First-principles data

Formula & Space group & experimental value & Theory & Remark & Result \\
\hline
ThTb$_{2}$Na$_{2}$Cl$_{12}$ & No. 1 & - & r2SCAN+rVV10 & - & density 4.28 g/cm³; energy above competing phases 8 meV/atom \\
PtIrCsAs$_{2}$ & No. 119 & - & a learned potential, which relaxed it where DFT didn't & - & volume, as a learned potential alone relaxes it 23.14 Å³ per atom; formation energy, as a learned potential alone relaxes it -0.408 eV per atom; energy above rivals, as a learned potential alone relaxes it 73 meV per atom \\
RhSc$_{3}$O$_{6}$ & No. 148 & - & r²SCAN & - & net moment 0.00 μB per atom \\
RhErBa$_{3}$O$_{6}$ & No. 167 & - & a learned potential, on slabs that it relaxed and DFT didn't & - & mean surface energy of the equilibrium shape, from slabs that a learned potential relaxed and DFT didn't 1.19 J/m²; share of the equilibrium shape on its main form of face, from slabs that a learned potential relaxed and DFT didn't 53 %; flatness of the equilibrium shape, from slabs that a learned potential relaxed and DFT didn't 1; elongation of the equilibrium shape, from slabs that a learned potential relaxed and DFT didn't 1.61; sphericity of the equilibrium shape, from slabs that a learned potential relaxed and DFT didn't 0.92 \\
Ga$_{3}$NiCo$_{2}$ & No. 11 & - & r²SCAN & - & largest atomic moment 0.99 μB; magnetisation 0.30 T; size of the spin polarisation at Fermi level 21 %; lead of parallel spins over the best other order 24.4 meV per magnetic atom \\
B-doped diamond (C) with a dopant concentration of 10^20.38 cm⁻³, annealed at 575 °C after growth at 1700 °C and a hydrogen pressure of 10^−3 bar & - & - & HSE (25% exact exchange, 33% in cubic BN) defect energies in mass action & hydrogen from H2 or its compound with the anion, whichever gives it the lower chemical potential & log10 of the holes per cm³ 19.82; log10 of the solubility per cm³ 19.82; supersaturation 0.520 eV \\
PtZnF$_{6}$ & No. 148 & density 6.31 g/cm³ (LiSbF6 type, powder) & PBE0 & - & calculated least direct gap 5.11 eV; density 5.97 g/cm³ \\
In4TiGe3O14 & R-3m & - & r²SCAN & - & net moment 0.00 μB per atom \\
La2NiGa & Amm2 & - & r²SCAN & - & density 6.51 g/cm³; energy above competing phases 70 meV/atom; cohesive energy 4.26 eV/atom; states at Fermi level 0.83 per eV per atom \\
SrBe2H6 & I4/mmm & - & r²SCAN & - & volume 10.9 Å³ per atom \\
Al2O3: the α-Al2O3(0001) surface with 1 C, 1 F, 1 O and 1 H added, structure 78d7e7 & - & - & our DFT code (PBEsol) & - & energy from the start -7.88 eV \\
(Ca$_{6}$Y$_{6}$)(Al$_{4}$Hf$_{4}$)(Al$_{10}$Si$_{2}$)O$_{48}$:Ce garnet & - & - & VASP (LDA) & - & emission energy 2.665 eV; vibrational width at 300 K 218 meV \\
YOBr & P4/nmm & - & r2SCAN+D4 & - & net moment 0.00 μB per atom \\
ZnSrF$_{4}$ & No. 88 & - & r2SCAN+rVV10 & - & density 4.49 g/cm³; energy above competing phases 22 meV/atom; cohesive energy 4.63 eV/atom \\
TbNi3CuIn & R3m & - & r²SCAN & 4f moments left out & net moment 0.00 μB per atom \\
Mg$_{2}$Sc & No. 164 & - & GGA-PBE & - & energy of formation 0.00 eV per atom \\